First-principles data

MoF5(ads) → MoF4(ads) + F(ads) on Mo(110) at a B precoverage of 23.2 nm⁻², in-plane cell area 1.12 nm² by harmonic transition-state theory on RPBE//rev-vdW-DF2 (remark: the saddle has no imaginary mode on a rigid slab) → log₁₀ of the surface reaction probability per collision from the gas phase at 300 °C -0.1
3R-molybdenum(IV) sulfide (space group R3m, rhombohedral), carbon replacing molybdenum (C_Mo) by r²SCAN+rVV10 → unpaired-electron count n_unp at a net charge of 0 0.0, unpaired-electron count n_unp at a net charge of -1 1, unpaired-electron count n_unp at a net charge of -2 0.0, C site-projected magnetic moment inside the PAW augmentation sphere, defect charge -1 0.00 μ_B
cubic yttrium(III) oxide, potassium interstitial defect (K_i) by DFT (r2SCAN) (remark: a lower state may be missing) → unpaired-electron count n_unp at a net charge of +1 0.0, unpaired-electron count n_unp at a net charge of 0 1
diamond cubic elemental silicon, manganese interstitial defect (Mn_i), charge 0, spin 3/2, about C3v symmetry, nucleus: Si with 4 Si at 2.35 to 2.36 Å, 5.94 Å from the atom with the most spin, mean of 3 alike by hybrid DFT (HSE06) (remark: the isotropic part lacks core polarization) → isotropic ²⁹Si hyperfine parameter A_iso 4.97 MHz, anisotropic part b of the silicon-29 hyperfine interaction (where A∥ = a + 2b) -0.13 MHz
gas-phase dissociative electron attachment e⁻ + InMe(CF3) → In(CF3)⁻ + CH3 by B2GP-PLYP-D3(BJ)//ωB97X-D3(BJ) (remark: not checked against measurements) → thermodynamic threshold energy at 0 K 0.11 eV
dissociation of adsorbed RhCl(PF3)2 into adsorbed Rh(PF3)2 and Cl on Cl-precovered Rh(111) (2.5 Cl atoms per nm²), in-plane cell area 1.57 nm² by harmonic transition-state theory on r²SCAN+rVV10//rev-vdW-DF2 (remark: the same calculation in rev-vdW-DF2 missed its lab check on clean surfaces' barriers; it may split as it lands; the slab's lower magnetic state isn't used; may be too fast, as any rise to the separated fragments isn't counted) → lg(k_fwd/s⁻¹) at 200 °C 11.9, lg(k_fwd/s⁻¹) at 300 °C 12.1, lg(k_fwd/s⁻¹) at 400 °C 12.2
a bilayer of H-MoSTe (Te-Mo-S from the bottom) on MoSe2 in AbA CbC stacking, sites lettered from the bottom, anions in capitals, strained to a common lattice by rev-vdW-DF2 (remark: not checked against measurements) → absolute VBM position (referenced to the vacuum above) -6.172 eV, E_C − E_vac,top -5.402 eV
GaHBr2 → GaBr2 + H (gas phase) by PBE0-D3(BJ)//ωB97X-D3(BJ) (remark: not checked against measurements) → bond dissociation energy at 0 K 3.02 eV
α-aluminium oxide, antimony replacing aluminum (Sb_Al), charge -1, spin 1/2, about C3 symmetry, nucleus: Al with 6 O at 1.85 to 2.00 Å, 4.63 Å from the atom with the most spin, mean of 3 alike by PBEsol on HSE06 geometries → quadrupole coupling constant C_Q(²⁷Al) 2.54 MHz, net unpaired spin inside the atomic Voronoi polyhedron 0.003 electrons
gaseous W(NH2)2, name: diamidotungsten by ωB97X-D3(BJ) (remark: a ground state's spin is unsure) → stockholder (Hirshfeld) charge on W 0.31 e, partial charge carried by each NH₂ moiety in the Hirshfeld scheme -0.16 e, W Hirshfeld spin population 3.79, spin population on each amido ligand from Hirshfeld analysis 0.11
the reaction H2O* + Cl* → HCl* + OH* on Si-terminated PtSi(011) (axes b < a < c) by harmonic transition-state theory on r²SCAN+rVV10//rev-vdW-DF2 (remark: the same calculation in rev-vdW-DF2 missed its lab check on barriers) → log10 of the site-normalized backward rate constant in s⁻¹ at unit coverages, 300 °C 11.9
dissociative electron capture by PH2(SiH3) in the gas phase giving PH2 + SiH3⁻ by PBE0-D3(BJ)//ωB97X-D3(BJ) (remark: not checked against measurements) → thermodynamic threshold energy at 0 K 1.63 eV
Pt(110) surface carrying 4.6 adsorbed chlorine atoms per nm², with no termination before adsorption, surface area of 0.87 nm² per cell by r²SCAN+rVV10 (remark: its electronic state is in doubt; r2SCAN+rVV10's magnetism here may be an artefact) → mean Bader charge before modification of surface Pt bonded to 1 Cl of the added atoms -0.03 e, post-modification mean Bader charge of surface Pt bound to 1 added Cl 0.13 e, d_bb(Pt–Pt), mean over intact back bonds, before modification, surface Pt bonded to 1 added Cl 2.706 Å, mean d(Pt–Pt) of intact back bonds, post-modification, surface Pt with 1 added Cl 2.732 Å
copper dialuminide (space group I4/mcm, tetragonal), isolated [110] wire in vacuum, 0.62 nm in diameter,, 18-atom Al12Cu6 repeat unit by DFT (r2SCAN) → fractional coordination loss 1 − ⟨Z⟩/Z_bulk of the ideal cut (neighbors within 3.06 Å) 36 %, share of atoms with fewer nearest neighbours than in the bulk (ideal cut) 89 %
w-Al0.75Sc0.25N with mutually compensating cation and nitrogen vacancies (2.08% and 2.08% of the respective sublattices), stress-free, Al35Sc12N47 SQS supercell, one configuration, monodomain by hybrid DFT (HSE06) → piezoelectric coefficient d33 19.2 pm/V, piezoelectric coefficient d31 -6.3 pm/V, piezoelectric coefficient d15 -2.1 pm/V, effective piezoelectric coefficient d33,f of a clamped film along c 12.04 pm/V
C diffusing outward at the Si-terminated (111) surface of TiSi2 in the C54 structure, axes a < b < c, 1.5 C atoms/nm², from its most stable site 2.15 to 4.3 Å deep to that up to 2.15 Å deep by RPBE + harmonic transition-state theory on rescaled rev-vdW-DF2 geometries and vibrations (remark: not checked against measurements; the clean surface is partly reconstructed) → log₁₀(k/s⁻¹) at 200 °C 8.4, log₁₀(k/s⁻¹) at 300 °C 9.2, log₁₀(k/s⁻¹) at 400 °C 9.8
W_ad on free-standing ML 2H-MoSe2 by r²SCAN+rVV10 (remark: the same atoms are lower as another defect; such values missed their lab check) → charge-state transition level (2+/+) referenced to the VBM -0.45 eV, charge-state transition level (2+/+) under the CBM 2.02 eV, position of the +2/+1 defect transition level relative to E_vac -6.03 eV, charge-state transition level (+/0) referenced to the VBM 0.42 eV, donor ionization energy (+/0) 1.15 eV, position of the +1/0 defect transition level relative to E_vac -5.16 eV
the gas-phase reaction VCl3(SMe) → VCl3 + SMe by ωB97M-V//PBE0-D3(BJ) (remark: not checked against measurements; unsure, as CCSD(T) disagrees) → bond dissociation enthalpy (BDE) at 298 K 192.9 kJ mol⁻¹, ΔG_r at 298 K and 1 bar 144 kJ mol⁻¹, ΔG_r at 500 K and 1 bar 110 kJ mol⁻¹, ΔG_r at 700 K and 1 bar 76 kJ mol⁻¹
HfSiO4 (space group I41/amd), N on O's site next to a vacancy of O, charge +2, spin 1/2, about Cs symmetry, nucleus: Hf with 6 O at 2.00 to 2.21 Å and 1 N at 2.26 Å, 2.26 Å from the atom with the most spin by r²SCAN on HSE06 geometries (remark: the isotropic part lacks core polarization) → isotropic hyperfine coupling constant of ¹⁷⁷Hf -20.5 MHz, ¹⁷⁷Hf anisotropic hyperfine parameter b (A∥ = a + 2b) -1.02 MHz
the gas-phase reaction SiEt4 + NH3 → SiEt3(NH2) + C2H6 by PBE0-D3(BJ) → magnitude of the imaginary frequency at the transition state 757 cm⁻¹, N-H distance of the breaking bond at the TS 1.109 Å, Si-C distance of the breaking bond at the TS 2.441 Å, internuclear distance of the partially formed C-H bond in the activated complex 1.659 Å, internuclear distance of the partially formed Si-N bond in the activated complex 1.911 Å
O(ads) on bare Cu(110), atomic adsorption, adsorbate loading of 0.93 per nm² by r²SCAN+rVV10 (remark: this method missed its lab check) → adsorption energy, negative when adsorption is favourable -4.68 eV, adsorption energy E_ads, with ½ E(O2) as the adsorbate reference -1.84 eV
slab of GaN with Si3N4-covered polar faces, Si atom (bonded to 2 N at 1.80 to 1.98 Å and 1 Si at 2.34 Å; 1.4 Å from the defect's centre; 4.2 Å into the amorphous Si3N4 from the interface at the Ga face (0001) of GaN) at an N vacancy (charge -1; 5.1 Å into the amorphous Si3N4 from the interface at the Ga face (0001) of GaN) in a stack by PBEsol ΔSCF on HSE06 geometries (remark: atoms' shifts narrowly missed their lab check; one small model of the interface; includes a wider rearrangement of the stack; the frozen core made Si's shifts 12% too large in test molecules) → final-state shift ΔE_FS(Si 2p) vs. the mean line inside a-Si3N4 without the defect -0.55 eV
Si (Fd-3m) with Ge on 3.12% of the Si sites (1.5×10²¹ cm⁻³), periodic array of neutral dopants, at the undoped r2SCAN lattice, no spin-orbit coupling by LAK on r²SCAN geometries (remark: not checked against measurements) → scattering potential of the dopant for conduction electrons (product of cell volume and r.m.s. matrix element, wave vector change 1.15 Å⁻¹, 0.13 eV from the band edge) 11 eV Å³
reaction intermediate of GaF3 + AlCl3 → GaClF2 + AlCl2F (ligand exchange, gas phase), singlet, with both the reactant and the product bonds by ωB97X-D3(BJ) → Ga–F distance (bond broken in the reaction) 1.93 Å, MBO of the Ga–F bond that breaks in the reaction 0.48, Al–Cl distance (bond broken in the reaction) 2.29 Å, MBO of the Al–Cl bond that breaks in the reaction 0.68, distance between the Ga and Cl atoms that become bonded in the reaction 2.26 Å, Mayer bond order of the new Ga–Cl bond made by the reaction 0.67
Ag substituting for Ta in amorphous Ta40W35Si25, sample mean, one value per site by PBEsol on r²SCAN geometries (remark: not checked against measurements; a learned potential made the glass; only 1 site gave a value; sites were chosen for an easy hop of the host's atom) → E_bind to an adjacent Ta vacancy (> 0 for attraction) 0.25 eV, E_m into a neighbouring V_Ta 0.35 eV, ΔE_a vs Ta self-diffusion, vacancy hop (barrier difference − binding) -0.30 eV
free-standing defect-free graphene with one Au adatom, at 6% biaxial tensile strain, transition state for permeation through the layer by r²SCAN+rVV10 → magnitude of z relative to the sheet midplane 0.04 Å, Au Bader charge 0.59 e, nearest-neighbour Au–C distance 1.96 Å, deformation energy, E_def, of the 2D sheet 12.24 eV
single gas-phase pair of neutral Be and Kr atoms, lowest-lying state found, central collision (b = 0), energy in the centre-of-mass frame by scalar-relativistic LDA (remark: not checked against measurements) → distance of closest approach at 1 eV 2.074 Å, distance of closest approach at 3 eV 1.690 Å, distance of closest approach at 10 eV 1.349 Å, distance of closest approach at 30 eV 1.072 Å, distance of closest approach at 100 eV 0.767 Å, distance of closest approach at 300 eV 0.530 Å
adsorbed BF2 on W(110) by rev-vdW-DF2 → smallest bond length between B of the adsorbate and W of the surface 2.28 Å, smallest bond length between F of the adsorbate and W of the surface 2.35 Å, longest F-B bond length in the adsorbate 1.41 Å
RuCl(CO)* → RuCl* + CO* on Al-terminated RuAl(100) by harmonic transition-state theory on r²SCAN+rVV10//rev-vdW-DF2 (remark: the same calculation in rev-vdW-DF2 missed its lab check on barriers) → lg(k_fwd/s⁻¹) at 200 °C -5.1, lg(k_fwd/s⁻¹) at 300 °C -2.0, lg(k_fwd/s⁻¹) at 400 °C 0.2, log10 of the site-normalized backward rate constant in s⁻¹ at unit coverages, 300 °C 9.9
monoclinic hafnium dioxide, complex formed by the oxygen self-interstitial and the oxygen self-interstitial (O_i–O_i), minimum-energy configuration at every charge state by hybrid DFT (HSE06) (remark: not checked against measurements) → defect relaxation volume in charge state +1 at E_F = E_VBM 8.8 Å3, relaxation volume for q = +1, E_F at the CBM 8.8 Å3
amorphous In-Ga oxide (In:Ga = 1:5), Ga atom (neighbours O at 1.88, 1.90 and 1.92 Å; nearest metal Ga at 3.08 Å; 1.9 Å from the defect) with the most spin in its sphere at an O vacancy holding one H (charge 0; as H on metal; the missing O was bonded to 1 In and 3 Ga; nearest metals Ga at 1.9 Å, Ga at 2.1 Å, In at 2.3 Å, Ga at 2.3 Å and In at 3.5 Å) by HSE06 on r²SCAN geometries (remark: a learned potential made the glass; it may ionize in a larger cell; this form is never the stable one in HSE06) → s-channel spin population in the atom's projector augmented-wave sphere 0.168 electrons, n_p↑ − n_p↓ within the atomic PAW sphere 0.096 electrons, on-site d spin population (PAW sphere) 0.011 electrons
amorphous InGaZnO4 (cooled at 270 K/ps), Zn atom (bonded to 4 O; 3.82 Å from the defect) at interstitial H (charge +1; as a hydroxyl; nearest metals Ga at 2.3 Å, Zn at 2.5 Å, Zn at 2.6 Å, Ga at 2.6 Å and Zn at 2.8 Å) by LAK on r²SCAN geometries (remark: such values missed their lab check; a learned potential made the glass; includes a lasting rearrangement of the glass; the sign means little, as η is near 1) → ⁶⁷Zn quadrupole coupling constant (C_Q) -23.3 MHz